BiCuSb in #107 by sX-LDA (remark: doubtful) -> density of states within about 0.2 eV of the Fermi energy 0.357 states/eV per atom, avg. Fermi velocity v_F 11.57 10⁵ m/s
U2PtC2 in I4/mmm by r²SCAN (remark: doubtful) -> formation energy per atom -0.5 eV per atom
FeNb8 in #139 by PBEsol -> calculated bandgap 0.0 eV
AlNb4Ru5 in #123 by PET-OMat-S (machine-learned potential) -> C44 70.29 GPa, ν (Hill average) 0.375, v_L (polycrystal) 5.571 km s⁻¹, polycrystalline shear wave velocity 2.495 km s⁻¹, Debye temperature (elastic) 335.3 K
Zr2CuAsP in P3m1, at 10 GPa by r²SCAN+SOC -> volume per atom 16 Å^3/atom
Au2GaSn2 in #36 by r²SCAN+SOC -> volume per atom 24 Å^3/atom
NiPdIn2 in Pmmm, Pmmm order by r²SCAN -> volume per atom 16 Å^3/atom
Al3BN6Sc2 in #146, (0001) plane strained biaxially by +1% by PBEsol -> electron effective mass 1.51 m_e
Mn8Ta3Zn in #156 by GAM -> density of states within about 0.4 eV of the Fermi energy 1.061 states/eV per atom, spin polarization near E_F 20.81 %, maximum local spin moment 1.854 μB
PtRhRu6 in #187 by HSE06 -> volume per atom 13 Å^3/atom
Mg3Se7Zn4 in #160 by r²SCAN -> unit-cell parameter a 4.083 Å, lattice constant c 70.38 Å, crystallographic density D_x 4.350 g/cm3, average distance from each atom to its closest neighbor 2.485 Å
Fe2LaPb in #194 by PBEsol -> bulk modulus 78 GPa